First-principles data

Formula	Space group	Method	Density [g/cm^3]	Energy relative to competing phases [meV atom⁻¹]	Cohesive energy (E_coh) [eV/atom]
CuNbO3	C2	r²SCAN	4.85	48	5.90